Calculated properties

Y6Ge3SeS2 (C2/m, monoclinic) was studied in DFT-PBEsol, where its calculated Eg equals 0.0 eV.